Within r²SCAN+rVV10, P substituting for Se (site 2 of 4) in Zn7S3Se4 in R3m (1 in 12) is found to have an energy of substitution of 2.01 eV.
A Cd-on-Tl substitution (Cd<sub>Tl</sub>) in monoclinic Na<sub>2</sub>TlInS<sub>4</sub> in P2/m, No. 10 (site fraction 1/4) was studied in PET-OMat-S (machine-learned potential), where its energy of substitution equals -0.31 eV.
A Ge-on-Al substitution (Ge<sub>Al</sub>) (12-fold site) in tetragonal Mn<sub>2</sub>CoAl<sub>3</sub> in P4/mmm, No. 123 (site fraction 1/12) was studied in r²SCAN, where its energy of substitution equals 0.60 eV.
A Pt-on-Pd substitution (Pt<sub>Pd</sub>) (15-fold site) in orthorhombic V<sub>3</sub>Pd<sub>4</sub> in Cmmm, No. 65 (site fraction 1/16) was studied in r²SCAN, where its energy of substitution equals -0.49 eV.
A Pd-on-Co substitution (Pd<sub>Co</sub>) in Heusler TaCo<sub>2</sub>Al (site fraction 1/16) was studied in r²SCAN, where its energy of substitution equals 0.23 eV.
Within r²SCAN, a K-on-Ca substitution (K<sub>Ca</sub>) (6-fold site) in rhombohedral Ca<sub>4</sub>PdO<sub>6</sub> in R-3c, No. 167 (site fraction 1/16) is found to have an energy of substitution of 5.40 eV.
Within PET-OMAD-S (machine-learned potential), a W-on-Sc substitution (W<sub>Sc</sub>) (next to 7 Cu, 6 Sc and 1 Zn) in orthorhombic Sc<sub>6</sub>Cu<sub>5</sub>Zn in Cmmm, No. 65 (site fraction 1/18) is found to have an energy of substitution of 2.18 eV.
Within DFT-LDA, a P-on-Sb substitution (P<sub>Sb</sub>) in cubic RbKNaSb in F-43m, No. 216 (site fraction 1/8) (remark: doubtful: it includes the strain energy of another functional's geometry) is found to have an energy of substitution of 0.86 eV.
Within r²SCAN, a Li-on-Cu substitution (Li<sub>Cu</sub>) (5-fold site) in tetragonal Sr<sub>2</sub>Cu<sub>3</sub>InSn<sub>4</sub> in P-4m2, No. 115 (site fraction 1/12) is found to have an energy of substitution of -0.31 eV.
A S-on-Cl substitution (S<sub>Cl</sub>) in monoclinic CsClF<sub>2</sub> in C2/m, No. 12 (site fraction 1/8) was studied in r²SCAN, where its energy of substitution equals 0.81 eV.
A Pb-on-Fe substitution (Pb<sub>Fe</sub>) in rhombohedral Cs<sub>4</sub>KLiFe<sub>2</sub>F<sub>12</sub> in R-3m, No. 166 (site fraction 1/4) was studied in HSE (remark: doubtful: it includes the strain energy of another functional's geometry), where its energy of substitution equals 3.57 eV.
Within r²SCAN, a Ge-on-In substitution (Ge<sub>In</sub>) in tetragonal Li<sub>2</sub>InAlSe<sub>4</sub> in I-42m, No. 121 (site fraction 1/4) is found to have an energy of substitution of 1.85 eV.